DFT results

With optB88-vdW//r2SCAN+rVV10, we obtain for (cyclopentadienyl)tris(dimethylamido)hafnium adsorbed on amorphous Si3N4 surface with 4.3 NH2 nm⁻² and 4.3 NH nm⁻² (in-plane cell area 1.16 nm²) (remark: not checked against measurements; a lower, reacted state exists; one patch of a glass that a learned potential made; the slab has a lower form) a molecular adsorption energy (negative if bound) of -1.28 eV.

Calculations on the FeBr⁻ + Br dissociation channel of electron attachment to an isolated FeBr2 molecule with r2SCAN-D4//ωB97X-D3(BJ) (remark: not checked against measurements) yield a thermochemical threshold energy at 0 K of 2.42 eV.

Calculations on PdSc [Pm-3m, no. 221] (relaxed using the r2SCAN functional) with LAK yield a mean Fermi velocity of 7.49 ×10⁵ m/s.

With r2SCAN-D4//ωB97X-D3(BJ), we obtain for the gas-phase dissociative electron attachment e⁻ + BCl2(NHMe) → BCl(NHMe)⁻ + Cl (remark: not checked against measurements) a thermochemical threshold energy at 0 K of 4.57 eV.

With HSE06, we obtain for antimony substituting for silicon (Sb(Si)) in hafnium orthosilicate [I41/amd, no. 141] (remark: a charge may not be stable; the host's gap may be too narrow; this method missed its lab check) a transition level above valence band (+1/0) of 3.95 eV, a transition level below conduction band (+1/0) of 3.26 eV, a transition level above valence band (0/-1) of 3.96 eV and a transition level below conduction band (0/-1) of 3.26 eV.

Calculations on the reaction SiCl3CH3(g) → SiCl2CH3* + Cl* (dissociative adsorption) at two neighbouring top atoms (bare Si and bare Si) on otherwise H-covered 4H-SiC(0001) (0.98 nm² cell) with rev-vdW-DF2//r2SCAN+rVV10 (remark: not checked against measurements; a structure isn't fully relaxed; its electronic state is in doubt) yield an adsorption energy before reaction (negative if bound) of -0.33 eV.

With HSE06 (partly with r2SCAN force constants) + T-matrix and Boltzmann transport, we obtain for tungsten in an interstitial position (W(i)) in zinc-blende GeSi [F-43m, no. 216] (ordered model, charge q = 0, n_def = 1×10²⁰ cm⁻³) (remark: the same calculation in r2SCAN missed its lab check; from a small supercell, whose images affect the defect strongly; the real, disordered material conducts heat much less well) a mean phonon-defect scattering rate from the force-constant change alone (0.5 THz) of 0.0090 ns⁻¹, a mean phonon-defect scattering rate from the force-constant change alone (1 THz) of 0.18 ns⁻¹, a mean phonon-defect scattering rate from the force-constant change alone (1.5 THz) of 1.4 ns⁻¹, a mean phonon-defect scattering rate from the force-constant change alone (2 THz) of 14 ns⁻¹, a mean phonon-defect scattering rate from the force-constant change alone (3 THz) of 120 ns⁻¹ and a mean phonon-defect scattering rate from the force-constant change alone (4 THz) of 120 ns⁻¹.

Calculations on Sb on Te's site in α-TeO2 [P41212] with DD-RSH-CAM yield a distance from the Sb atom to its nearest neighbour, O (charge +1) of 1.85 Å, a displacement of the Sb atom from the lattice site (charge +1) of 0.48 Å, a distance from the Sb atom to its nearest neighbour, O (charge -1) of 1.95 Å and a displacement of the Sb atom from the lattice site (charge -1) of 0.07 Å.

Calculations on an In atom (bonded to 5 O at 2.08 to 2.32 Å) in In-Ga-Zn oxide (amorphous, 10:1:1 metal atomic ratio) (pristine structure from quench run 2) with LAK on r2SCAN geometries (remark: such values missed their lab check, which had only other elements; a learned potential made the glass) yield a quadrupole coupling C_Q of ¹¹⁵In of 347 MHz.

With ωB97M-V//r2SCAN+rVV10, we obtain for BH3 adsorbed on fluorinated monoclinic HfO2(-111), with 18.3 F per nm² (coverage 0.76 per nm², intact) (remark: not checked against measurements; counts from the monomer, though the vapour can be largely dimers; the surface is metastable, as it has a lower form) an adsorption energy (negative if bound) of -0.76 eV.

With PBE0-D3(BJ)/SMD//B3LYP-D4 with 12 explicit outer waters, we obtain for [Al(H2O)6]³⁺ + HO2⁻ ⇌ [Al(HO2)(H2O)5]²⁺ + H2O in water (ligand, in any protonation state: peroxide) (remark: the same calculation in ωB97M-V/SMD missed its lab check; the method's mean absolute error on like measurements is 2.2 log units) a log10 of the binding constant at 25 °C of 6.3.

With HSE06 ΔSCF on r2SCAN+rVV10 geometries, we obtain for a B atom (bonded to 3 C, and to Si of the surface) of intact adsorbed BMe3 on bare (100)-oriented silicon surface with asymmetric dimers in a primitive (2×2) pattern (surface concentration Γ = 0.85 nm⁻²) (remark: its lab check passed, but had no case like this; at best metastable, as a reacted form is lower) a core-level B 1s binding energy (from the vacuum level of the adsorbate-free surface, calibrated to one measured line) of 191.86 eV.

Calculations on one Ga atom on suspended single-layer 1H-MoS2 with one O substituting for S on the upper side (relaxed adsorption configuration, approached from below) with r2SCAN+rVV10 yield a Bader charge of Ga of 0.68 e and a shortest Ga-S distance of 2.65 Å.

Calculations on an adlayer of CH3 on Si-terminated hexagonal MoSi2(10-11) (1.07 nm² cell) with rev-vdW-DF2 yield a work function (5.6 per nm²) of 4.08 eV and a mean Bader charge per adsorbate (5.6 per nm²) of -0.63 e.

Calculations on gaseous Zn(GeH3)Cl⁺ (doublet, cation of: chloro(germyl)zinc) with ωB97X-D3(BJ) yield a Zn-Ge distance of 2.673 Å, a Zn-Cl distance of 2.065 Å and a Cl-Zn-Ge angle of 180 degrees.

With r2SCAN, we obtain for chromium in an interstitial position (Cr(i)) in IGZO [R3m, no. 160] a Bader charge of the Cr atom (defect charge +3) of 1.76 e.

Calculations on the reaction CH* + O* → OH* + C* on Ru(0001) with rev-vdW-DF2 (remark: not checked against measurements) yield a reaction energy (each species adsorbed separately) of 0.78 eV.

With r2SCAN, we obtain for the Frank–Shockley partial in aluminium nitride [P63mc, no. 186] (b = 1/6⟨2-203⟩, line direction ⟨11-20⟩, stacking fault on (0001), lowest-energy core structure found, dislocation dipole array with core separation 16 Å) (remark: not checked against measurements) a smallest bond angle (at the Al core) of 76 degrees, a largest bond angle (at the Al core) of 128 degrees, a lowest change in an atom's Voronoi volume from the bulk (at the Al core) of -9.1 % and a highest change in an atom's Voronoi volume from the bulk (at the Al core) of 24.0 %.

With harmonic transition-state theory on RPBE//rev-vdW-DF2, we obtain for the surface reaction SiBr2(CH3)2_ads → SiBr(CH3)2_ads + Br_ads on single-crystal Mo(110) (remark: the barrier may be too low, as DFT didn't follow the whole path; the reactant is unbound in this method, so this means little) a log10 of the forward rate constant in s⁻¹ (200 °C) of 9.4, a log10 of the forward rate constant in s⁻¹ (300 °C) of 9.9 and a log10 of the forward rate constant in s⁻¹ (400 °C) of 10.3.

With LDA, we obtain for WSe2 (3 layers, stacking AbA/CaC/AbA) (stacking listed bottom to top, anions in uppercase, under an out-of-plane electric field D/ε0, positive pointing up, fixed atomic positions, step = top minus bottom vacuum potential, excluding the drop of the applied field itself) (remark: not checked against measurements) an electrostatic potential step at 2 V/nm of 3372.7 mV.

Calculations on Sb on As's site in zinc-blende GaAs [F-43m] (neutral, 1e20 defects/cm³, 300 K, relaxation-time approximation) with r2SCAN + T-matrix and Boltzmann transport (remark: this method missed its lab check) yield a phonon frequency (below which 50% of the heat is carried) of 1.7 THz and a phonon mean free path (below which 50% of the heat is carried) of 180 nm.

Calculations on TiO2:Hf (rutile, 3 Hf_Ti in 8 f.u.) (a single stress-free quasirandom cell of Imm2 symmetry, ideal rutile axes ordered so that a ≤ b) with PBEsol (remark: the same calculation in PBEsol on the r2SCAN+rVV10 structure missed its lab check) yield an optical permittivity along a of 5.88, an optical permittivity along b of 5.88 and an optical permittivity along c of 6.97.

Calculations on an O atom (bonded to 4 Zn at 1.92 to 2.03 Å) in In-Ga-Zn oxide (amorphous, 1:1:4 metal atomic ratio) (pristine structure from quench run 1) with r2SCAN (remark: such values missed their lab check; a learned potential made the glass) yield a quadrupole coupling C_Q of ¹⁷O of -2.15 MHz and a field-gradient asymmetry η of 0.34.

With ωB97M-V/SMD//B3LYP-D4, we obtain for the first intermediate in the aqueous cleavage of the Si-N bond of Si(NH2)2F-NHSiH3 (a cluster model of silicon nitride) by water (helped by NH4⁺) (3 further explicit waters, etchant at 1 mol/L, associative path; at this point: adduct) a Si-N Wiberg bond order (bond to the leaving group) of 0.76, an intrinsic atomic orbital charge on the central Si of 1.80 e, an intrinsic atomic orbital charge on the leaving N of -1.19 e and a Si-O Wiberg bond order (new bond) of 0.36.

With HSE06 on r2SCAN geometries, we obtain for an O atom (bonded to 1 In, 1 Ga and 1 Zn; to 1 In, 2 Ga and 1 Zn without the defect; 2.72 Å from the defect) at an O vacancy (charge +2; the missing O was bonded to 1 In and 2 Ga; nearest metals Ga at 2.0 Å, In at 2.4 Å, Ga at 2.6 Å, Zn at 2.6 Å and In at 3.2 Å) in In-Ga-Zn oxide (amorphous, 1:2:1 metal atomic ratio) (remark: such values missed their lab check; a learned potential made the glass; includes a lasting rearrangement of the glass) a quadrupole coupling C_Q of ¹⁷O of 5.47 MHz.

Calculations on the aqueous oxidation of the Si-Si bond of Si(BH3⁻)(SiH3)(OH)-SiH3 (a cluster model of silicon with boron) by H2O2 (microsolvated by 3 additional waters, 1 mol/L etchant, concerted oxidation) with ωB97M-V/C-PCM//B3LYP-D4 (remark: this method missed its lab check) yield a Gibbs energy of the reactant complex relative to the separated reactants (25 °C) of 15.3 kJ/mol, a Gibbs energy of the transition state relative to the separated reactants (2 Si-O bonds form, Si-Si breaks, O-O breaks and 5 H transfers, 25 °C) of 123.7 kJ/mol and a Gibbs energy of the product complex relative to the separated reactants (25 °C) of -512.4 kJ/mol.

Calculations on Cl on O's site next to interstitial O in α-Al2O3 [R-3c] (charge +1, atom: Al with 5 O at 1.76 to 2.04 Å and 1 Cl at 2.30 Å, 2.3 Å from the defect) with HSE06 ΔSCF on r2SCAN geometries (remark: such values missed their lab check, which had only other elements) yield a core-level Al 2p binding-energy shift (relative to the perfect crystal) of 0.77 eV.

With optB88-vdW//rev-vdW-DF2, we obtain for dinickel silicide(111) [Pnma, no. 62] (outer planes as cut: Si/Ni/Ni/Ni at depths of 0.0/0.6/0.7/0.9 Å, axes: 5.0 × 3.7 × 7.0 Å) (remark: not checked against measurements) a surface energy (at mid-range chemical potentials) of 2.36 J/m².

Calculations on interstitial cobalt (Co(i)) diffusion in zirconium [P63/mmc, no. 194] with optB86b-vdW on r2SCAN geometries (remark: not checked against measurements; a lower path may be missing) yield a solution energy at the highest saddle (against bulk Co) of 0.94 eV.

Calculations on one Kr atom in SiO2 (amorphous, densified) (at the minimum-energy site of one simulation cell, centre 2.42 Å from the closest atom of the guest-free glass, closest contact Kr···O = 2.82 Å) with rev-vdW-DF2 on r2SCAN+rVV10 geometries (remark: not checked against measurements; the glass is a bond-switching model) yield a solution energy (from the free gas, negative if bound) of 0.67 eV.

With ωB97M-V//ωB97X-D3(BJ), we obtain for Nb(NH2)5⁻(g) → Nb(NH2)4(g) + NH2⁻(g) (remark: not checked against measurements) a dissociation energy at 0 K of 2.76 eV.

With PBEsol, we obtain for wurtzite GaN with Sc on 8.33% of the cation sites ((0001) film at +1% biaxial strain, one quasi-random Ga44Sc4N48 cell, single domain) (remark: the same calculation in r2SCAN+rVV10 missed its lab check) a piezoelectric constant d33,f of a clamped film (along its normal) of 3.56 pm/V.